Calculated properties

Compound & Symmetry & Method & Result \\
\hline
NiSc$_{3}$C$_{4}$ & #71 & r2SCAN & current spin polarisation (positive for majority spin) 0.00 %; minimum plasma frequency over all directions 1.62 eV; maximum plasma frequency over all directions 3.33 eV; bulk resistivity times mean free path, ρ$_{0λ}$ 28.0 10⁻¹⁶ Ω m²; ρ × λ (best axis) 18.9 10⁻¹⁶ Ω m²; highest ρλ among the transport axes 60.2 10⁻¹⁶ Ω m² \\
Ag$_{2}$SiSe$_{3}$ & #36 & perturbation theory (r2SCAN) & electronic contribution to the dielectric constant as entered in AMSET 7.5 \\
rock-salt TiN & Fm-3m & phonons alone in r2SCAN, at 300 K & r2SCAN electron mean free path at 300 K 3.8 nm \\
Y$_{4}$P$_{3}$Se & #139 & r2SCAN & electron-phonon resistivity at 300 K 16.3 μΩ cm \\